Crystal  Symmetry  System  Method  Remark  γ_surf [J/m2]
BaCuSeF  P4/nmm, tetragonal  (100) slab, 4.2 Å film  HSE06  -  0.5
ScHf5C6 (scandium hafnium carbide)  C2/m, monoclinic  (010) slab, 14.7 Å film  r2SCAN  -  3.7
Co2AgSn4  R-3m  (10-11) surface, 3.6 Å film  LDA  doubtful: it includes the strain energy of another functional's geometry  1.1
HfNb2Sn  P21/m  (100) surface, 4.2 Å film  MACE-MPA-0 (machine-learned potential)  -  1.7